{"compound": "HfZrSeS3O2", "system": "sheet", "method": "LDA", "remark": "doubtful: the cell and its end members may not have kept one structure", "mixing enthalpy ΔH_mix with respect to HfZrSeS5 and HfZrSeO5 in the same 2D structure [meV per atom]": 181.2}
{"compound": "HfZrSeS2O3", "system": "sheet", "method": "SevenNet-0 (machine-learned potential)", "remark": "doubtful: the cell and its end members may not have kept one structure", "mixing enthalpy ΔH_mix with respect to HfZrSeS5 and HfZrSeO5 in the same 2D structure [meV per atom]": 42.45}